Simulation summary

## triclinic Zr2Mo3WO16 in No. 1, +1% biaxial strain in the (001) plane
DFT-PBEsol results
remark: doubtful
orientationally averaged effective hole mass (harmonic average): 2.265 m0

## monoclinic BaHfSb2O8 in No. 12, +1.5% biaxial strain in the (001) plane
DFT (LDA) results
remark: doubtful
orientationally averaged effective hole mass (harmonic average): 3.590 m0

## monoclinic Pb2MgZnS4 in No. 6
TASK results
orientationally averaged effective hole mass (harmonic average): 1.050 m0

## trigonal W3S2Se2Te2 in No. 156
r2SCAN+D3(BJ) results
orientationally averaged effective hole mass (harmonic average): 1.000 m0

## monoclinic YAlN2 in No. 12, on the lattice of YScN2
DFT-PBEsol results
orientationally averaged effective hole mass (harmonic average): 0.414 m0

## monoclinic C6H14N8NiO2 in No. 14, at 8 GPa
rev-vdW-DF2 results
remark: doubtful
orientationally averaged effective hole mass (harmonic average): 3.593 m0

## tetragonal Ba2TeSe2 in No. 139
SG4 results
orientationally averaged effective hole mass (harmonic average): 0.539 m0
median energy of optical transitions: 3.872 eV

## triclinic C8H26Al2N4 in No. 2
vdW-DF results
orientationally averaged effective hole mass (harmonic average): 3.422 m0

## monoclinic C20H8N2S4 in No. 4, at 1.5 GPa
HSE12 results
remark: doubtful
orientationally averaged effective hole mass (harmonic average): 5.802 m0

## monoclinic C2N2O6S2 in No. 15
r2SCAN+D3(BJ) results
remark: doubtful
orientationally averaged effective hole mass (harmonic average): 9.205 m0

## trigonal SrTiP2O8 in No. 164
BEEF-vdW results
remark: doubtful
orientationally averaged effective hole mass (harmonic average): 2.019 m0

## monoclinic CsKLaBiSe4 in No. 10
mBEEF results
orientationally averaged effective hole mass (harmonic average): 0.840 m0

## monoclinic MgPbHg6Se8 in No. 6
DFT-r2SCAN results
remark: doubtful
orientationally averaged effective hole mass (harmonic average): 1.091 m0

## orthorhombic La3TiO4Cl5 in No. 62, -2% biaxial strain in the (100) plane
r2SCAN+D3(BJ) results
orientationally averaged effective hole mass (harmonic average): 0.917 m0
total energy per atom referenced to zero strain: 6.731 meV/atom
mean in-plane stress (negative in compression): -2.877 GPa

## orthorhombic Ba4AgYO6 in No. 63, at 20 GPa
DFT-PBEsol results
orientationally averaged effective hole mass (harmonic average): 0.570 m0

## orthorhombic InAlS2Se in No. 36, +3% biaxial strain in the (010) plane, other dimensions held
LMBJ results
orientationally averaged effective hole mass (harmonic average): 1.191 m0

## CuNCO in Cm, +3.6% uniaxial strain along [010], other dimensions held
DFT (LDA) results
remark: doubtful
orientationally averaged effective hole mass (harmonic average): 3.353 m0

## MgLa2SiO6 in R-3
DFT (LDA) results
orientationally averaged effective hole mass (harmonic average): 1.759 m0

## delafossite AgAlO2 in No. 166, +1.5% uniaxial strain along [11-20]
SCAN results
remark: doubtful
orientationally averaged effective hole mass (harmonic average): 1.095 m0

## C5H8Se3 in C2/c
rVV10 results
remark: doubtful
orientationally averaged effective hole mass (harmonic average): 1.669 m0

## trigonal KScSe2 in No. 156
MGGAC results
remark: doubtful
orientationally averaged effective hole mass (harmonic average): 0.529 m0

## monoclinic Li2CrBr4 in No. 12, -0.8% biaxial strain in the (010) plane
DFT-HSE06 results
orientationally averaged effective hole mass (harmonic average): 2.300 m0
maximum local spin moment: 3.738 μ_B
total energy per atom referenced to zero strain: 0.345 meV/atom
mean in-plane stress (negative in compression): -0.271 GPa

## Sr4Hf3O10 in I4/mmm, at 10 GPa
rSCAN results
orientationally averaged effective hole mass (harmonic average): 1.331 m0

## trigonal InGa7Se5S3 in No. 156, at 4.5 GPa
rev-vdW-DF2 results
orientationally averaged effective hole mass (harmonic average): 0.226 m0

## rhombohedral B5P2AsSb2 in No. 160, R3m order with 12% unlike pairs
DFT-PBEsol results
remark: doubtful: the gap is so narrow that the bands may be inverted
orientationally averaged effective hole mass (harmonic average): 0.261 m0

## FrCrTe2 in R-3m
DFT-PBEsol results
remark: doubtful
orientationally averaged effective hole mass (harmonic average): 0.409 m0

## orthorhombic Cu2SiS2Te in No. 44, on the lattice of Cu2GeS2Te
DFT-PBEsol results
orientationally averaged effective hole mass (harmonic average): 0.288 m0
arithmetic mean of the Voigt and Reuss shear moduli: 33.23 GPa
Hill Young's modulus EH: 85.36 GPa
ν (Hill average): 0.284
longitudinal sound velocity vl (polycrystalline): 4.851 km s⁻¹

## rhombohedral CdCN2 in No. 166, -2.4% biaxial strain in the (0001) plane, other dimensions held
DFT-r2SCAN results
remark: doubtful
orientationally averaged effective hole mass (harmonic average): 0.810 m0

## triclinic C4H5N3O2 in No. 1, +3% uniaxial strain along [100], other dimensions held
r2SCAN+D3(BJ) results
orientationally averaged effective hole mass (harmonic average): 1.638 m0
total energy per atom referenced to zero strain: 0.413 meV/atom
uniaxial tensile stress (negative in compression): 0.450 GPa

## orthorhombic CAuClSe in No. 63, -1% biaxial strain in the (010) plane
rVV10 results
orientationally averaged effective hole mass (harmonic average): 1.061 m0
total energy per atom referenced to zero strain: 0.332 meV/atom
mean in-plane stress (negative in compression): -0.208 GPa

## cubic Mg2RuH6 in No. 225
DFT-HSE06 results
remark: doubtful
orientationally averaged effective hole mass (harmonic average): 8.430 m0

## triclinic Sc2Si4O11 in No. 2
SCAN results
remark: doubtful
orientationally averaged effective hole mass (harmonic average): 6.188 m0